Computed values

HSE06 hybrid DFT gives Ag7Cu3 (#12) a volume per atom of 16.1 A^3/atom. DFT (PBEsol) gives NiCo4Pd (#156) a density ρ of 9.904 g/cm3, a mean nearest-neighbor separation of 2.430 angstrom, a unit-cell edge length a of 2.529 angstrom, a cell length c of 12.13 angstrom and an average distance from the Ni site to its 12 nearest neighbors of 2.533 angstrom. MACE-MPA-0 (machine-learned potential) predicts that PtIrCu2Al6 (P3m1) has a volume per atom of 15.5 A^3/atom. r2SCAN meta-GGA predicts that Pt2Ge2SSe3 (I4/mmm) (at 4 GPa) has a unit-cell edge length a of 5.277 angstrom, a cell length c of 10.38 angstrom, a density ρ of 9.237 g/cm3, a mean nearest-neighbor separation of 2.569 angstrom and an average distance from the Pt site to its 6 nearest neighbors of 2.624 angstrom. optB88-vdW gives Cu2NiSn (#160) (at 2.5 GPa) a DOS within ~0.2 eV of E_F of 0.397 states/eV per atom. DFT (PBEsol) gives LaOs4As12 (#204) (uniaxial strain ε = -0.8% along [111]) a DOS within ~0.4 eV of E_F of 0.562 states/eV per atom, a strain energy E_s of 0.707 meV atom⁻¹ and a longitudinal stress in uniaxial tension (+) or compression (−) of -1.565 GPa. PBEsol+SOC predicts that Ni5Cu (#187) has a theoretical E_g of 0.00 eV. SevenNet-l3i5 (machine-learned potential) gives Na2Sc2As2O (#139) (uniaxial strain ε = +2.4% along [001]) a strain energy E_s of 2.391 meV atom⁻¹ and a longitudinal stress in uniaxial tension (+) or compression (−) of 1.491 GPa. TM predicts that cubic perovskite SrNbO3 (Pm-3m) (+0.8% biaxial strain in the (111) plane) has a DOS within ~0.2 eV of E_F of 0.250 states/eV per atom, a strain energy E_s of 1.215 meV atom⁻¹ and an average in-plane stress (tensile positive) of 2.017 GPa. SevenNet-l3i5 (machine-learned potential) predicts that Hg8S3O2SeTe2 (Pmm2) (remark: without LO-TO splitting) has an ω_max(Γ) of 349 cm-1. WC predicts that KLiSe (#129) (remark: doubtful) has a harmonic average of the effective mass of holes over crystal directions of 0.989 m_0. HSEsol gives Ta2SnSi3C6 (#1) a volume per atom of 12.5 A^3/atom.